- H<sub>3</sub>PO<sub>4</sub>-aided aqueous reaction of water with the SiO<sub>2</sub> model cluster Si(OH)<sub>3</sub>-OSi(OH)<sub>2</sub>F that breaks the Si–O bond, 1 M etchant, 3 more waters treated explicitly, associative channel, distinct from the lowest-lying path found: LC-ωPBE-D3(BJ)/SMD//B3LYP-D4 (remark: this method missed its lab check) Gibbs energy barrier at 25 °C (largest rise from the reactants or any minimum reached first) 69.4 kJ/mol
- amorphous InGaZnO<sub>4</sub> quenched at 270 K/ps, O atom (bonded to 1 In, 1 Ga and 2 Zn; to 2 In and 2 Zn without the defect; 3.76 Å from the defect) at an O vacancy holding one H (charge -1; as H on metal; the missing O was bonded to 1 In, 1 Ga and 2 Zn; nearest metals Ga at 1.7 Å, Zn at 1.9 Å, In at 2.1 Å, Zn at 2.2 Å and Zn at 3.4 Å): r²SCAN (remark: such values missed their lab check; a learned potential made the glass; metals trap two of the electrons, and in HSE06 such forms are almost never as stable as charge +1) quadrupole coupling C_Q of ¹⁷O 2.27 MHz, field-gradient asymmetry η 0.51